DFT results

[PBE] ordered V3Sn0.5Ge0.5 (space group No. 200), +3% biaxial strain in the (001) plane, other dimensions held: mean distance to the nearest neighbour = 2.452 Å, shortest distance from V to its first shell of neighbours = 2.315 Å, longest distance from V to its first shell of neighbours = 3.073 Å
[PET-MAD-S 1.6 (machine-learned potential)] GaIn2P3 (space group No. 63): lowest optical phonon at the zone centre (negative if imaginary) = -250.0 cm⁻¹